We ran LAK ΔSCF on r²SCAN geometries on a Ga atom (neighbours O at 1.86, 1.87 and 1.90 Å; H at 1.55 Å; nearest metal Zn at 2.96 Å; 1.55 Å from the defect) at an O vacancy holding one H (charge +1; as H on metal; the missing O was bonded to 1 In and 3 Ga; nearest metals Ga at 1.9 Å, Ga at 2.1 Å, Ga at 2.5 Å, In at 2.5 Å and Ga at 3.2 Å) in amorphous phase of In-Ga-Zn-O with 1:4:1 cation stoichiometry (remark: not checked against measurements; a learned potential made the glass; without the cell's charged background, about 0.2 eV higher per unit of positive charge) and found that its core-level Ga 2p binding-energy shift (relative to its element's mean in the defect-free film) is 0.38 eV.
When a Ga atom (bonded to 4 O at 1.80 to 1.90 Å; 2.4 Å from the defect's centre; 6.8 Å into the amorphous InGaZnO4 from the interface) at an O vacancy with added 2 H (charge +4; 5.5 Å into the amorphous InGaZnO4 from the interface) in a stack of a-HfO₂/a-InGaZnO₄ stack is calculated with PBEsol ΔSCF on HSE06 geometries (remark: atoms' shifts narrowly missed their lab check; one small model of the interface; includes a wider rearrangement of the stack; atoms move off their sites; the passivant doesn't stay bonded at the defect), the core-level Ga 2p binding-energy shift (relative to the same atom without the defect) is 0.80 eV, the initial-state part of the Ga 2p shift (relative to the same atom without the defect) is 0.79 eV and the final-state (screening) part of the Ga 2p shift (relative to the same atom without the defect) is 0.01 eV.